When the reaction SiH(CH3)3* → Si(CH3)3* + H* on Ir(111) precovered with 7.8 CH3 per nm² (1.03 nm² cell) is calculated with harmonic transition-state theory on rev-vdW-DF2 (remark: this method missed its lab check on clean surfaces' barriers; the barrier may be too high, as the path starts above the reactants' lowest state; the layer rearranges into a higher form than its reference, and a lower one may exist; may be too fast, as any rise to the separated fragments isn't counted), the log10(k1/s⁻¹), forward step, T = 200 °C is -6.2, the log10(k1/s⁻¹), forward step, T = 300 °C is -3.5, the log10(k1/s⁻¹), forward step, T = 400 °C is -1.6 and the log10 of the reactive sticking probability at 300 °C, assuming no blocking by the layer is -16.4.
When the first transition state in the aqueous cleavage of the Si-H bond of Si-H at a corner of a ten-atom cage cut from silicon and capped with H, as on a (111) face (a cluster model of silicon) by water (helped by H3PO4) (3 further explicit waters, etchant at 1 mol/L, associative path; at this point: Si-O forms and H transfer) is calculated with ωB97M-V/SMD//B3LYP-D4, the WBI(Si–H_leaving) is 0.64, the q_IAO(central Si) is 0.47 e, the net atomic charge of the leaving H from IAO population analysis is -0.28 e and the forming-bond Si–O Wiberg index is 0.50.